Q: What does rev-vdW-DF2 give for Pt(CH2CCH2)(ads) on Pt(111)?
A: The shortest platinum-platinum bond from adsorbate to surface is 2.58 Å, the d_min(C–Pt), adsorbate C to surface Pt is 2.02 Å, the max. Pt-C bond length (adsorbate) is 2.23 Å, the max. C-H bond length (adsorbate) is 1.10 Å and the d_max(C-C) within the adsorbate is 1.49 Å.